formula & symmetry & system & functional & remark & result \\
\hline
rhombohedral NiAgTe₂ & #166 & neutral Te-site vacancy, 28-atom cell & HSE06 & - & average DOS within approximately ±0.4 eV of the Fermi level 0.392 states/eV per atom \\
Co3N & P6322 & Se substituting for N, 1 in 6 & PBEsol & - & lattice constant a 4.651 Å; c-axis lattice parameter 4.219 Å; average nearest-neighbor distance at the 6-coordinate dopant site 2.142 Å; relative change in volume per atom 7.136 % \\
orthorhombic SnMgSr(100) surface & #62 & 16.2 Å film & r²SCAN+rVV10 & doubtful: it includes the strain energy of another functional's geometry & surface energy 1.13 J/m² \\
hexagonal GaPdLa & #189 & - & PET-OMat-S (machine-learned potential) & - & formation energy per atom -0.84 eV atom⁻¹ \\
rhombohedral Rh₄SiP & #166 & Sb replacing P, 1 in 4 & r2SCAN & - & average DOS within approximately ±0.4 eV of the Fermi level 0.519 states/eV per atom \\
triclinic GaMg₂Ba₂ & #2 & Si replacing Ga, 1 in 6 & HSE06 & - & substitutional energy 0.10 eV \\
monoclinic Sn₃K₂Te₅(010) surface & #12 & 9.0 Å film & HSE06 & - & calculated energy gap 0.56 eV \\
orthorhombic Nb₅Si₃ (pentaniobium trisilicide) & #69 & Mn replacing Nb (4-fold site), 1 in 20 & PBEsol & - & lattice constant a 9.175 Å; lattice parameter b 9.183 Å; c-axis lattice parameter 11.86 Å; average nearest-neighbor distance at the 4-coordinate dopant site 2.454 Å; relative change in volume per atom -1.306 % \\
orthorhombic Au₃RhNi₂Ag₆ & #65 & - & r2SCAN & - & formation energy per atom 0.15 eV atom⁻¹ \\
tetragonal AuIr₂Si₂(101) surface & #139 & 6.9 Å film & BEEF-vdW & - & WF 4.71 eV \\
cubic InPtBa₂O₆ & #225 & N replacing O, 1 in 24 & PBEsol & - & average DOS within approximately ±0.4 eV of the Fermi level 0.542 states/eV per atom \\
triclinic Cr₁₀WRe & #2 & - & PET-OMat-S (machine-learned potential) & - & atomic volume 12.3 Å³ per atom \\
monoclinic Pt₃S₂Se₂Te₂ & #12 & neutral Pt self-interstitial, 27-atom cell & optB88-vdW & - & average DOS within approximately ±0.4 eV of the Fermi level 0.296 states/eV per atom \\
SrLa5Ag6 & Cmmm & (100) surface, 8.0 Å film & HSE12s & - & WF 2.87 eV \\
Ti2C & I41/amd & - & PBEsol & - & average DOS within approximately ±0.4 eV of the Fermi level 0.521 states/eV per atom \\
ScZr3Sn2 & P-4m2 & neutral Sn vacancy, 24-atom cell, from the pure elements & PBEsol & - & formation energy 3.98 eV \\
triclinic Cu₂NiLa(001) surface & #2 & 18.0 Å film & r²SCAN+rVV10 & - & WF 4.07 eV \\
monoclinic Zn₄MgSe₄Te(010) surface & #8 & 8.2 Å film & HSE06 & - & IP 6.29 eV \\
monoclinic TiCa₂SiSe₂O₁₂ & #5 & - & r2SCAN & - & electron effective mass m* 0.82 m0 \\
orthorhombic Hg₄MgSTe₄(100) surface & #44 & 9.1 Å film & mBEEF & - & IP 5.41 eV \\
tetragonal scheelite bismuth vanadate(101) surface & - & 4.7 Å film & r2SCAN & - & IP 6.90 eV \\
rhombohedral Sn₂VNb₄ & #166 & - & PBEsol & - & formation energy per atom -0.10 eV atom⁻¹ \\
tetragonal Ga₂NiRhLa & #129 & neutral Ga-site vacancy (5-fold site), 30-atom cell & r2SCAN & - & average DOS within approximately ±0.4 eV of the Fermi level 0.549 states/eV per atom \\
tetragonal ZnSr₂O₂I₂ & #139 & two-dimensional structure, 3 layers & rVV10 & - & electron effective mass m* 0.31 m0 \\
tetragonal ZnRhMg & #107 & Al replacing Zn, 1 in 9 & PBEsol & - & average DOS within approximately ±0.4 eV of the Fermi level 0.296 states/eV per atom \\
Sr3Pt4Ge2 & C2/m & La substituting for Sr (12-fold site), 1 in 9 & r²SCAN+SOC & - & average DOS within approximately ±0.4 eV of the Fermi level 0.400 states/eV per atom \\
orthorhombic AlInAsSb(110) surface & #31 & 3.7 Å film & PBEsol & - & CBM depth below vacuum 3.65 eV \\
TiS₂I₂ & - & Cl replacing S (site 1 of 2) in a sheet, 1 in 12 & vdW-DF-C09 & doubtful & CBM depth below vacuum 5.07 eV \\
Zr3Co2Cu3 & P-62m & (10-10) surface, 5.7 Å film & PBEsol & - & surface energy 2.34 J/m² \\
tetragonal BiYO₂I₂ & #99 & two-dimensional structure, 2 layers & rVV10 & - & calculated direct band gap 2.047 eV \\
VCu3Ru5 & Imm2 & - & MACE-MPA-0 (machine-learned potential) & - & formation energy per atom 0.09 eV atom⁻¹ \\
rhombohedral SnPbPo₂ & #166 & - & r2SCAN & - & atomic volume 35.8 Å³ per atom \\